When the reaction O-H* + HfCl4 → O-HfCl3* + HCl at a full inhibitor layer of butanethiol (bound by BuSH + OH* → C4H9S* + H2O; 3.8 per nm²) on hydroxyl-covered (-111) face of monoclinic-phase HfO$_{2}$ with 2.3 singly coordinated and 2.3 bridging OH species per nm² (1.31 nm² cell) is calculated with HSE06-D3(BJ)//r2SCAN+rVV10 (remark: not checked against measurements; other bonds change too), the reaction energy (from the separated reactants to the separated products) is -0.37 eV.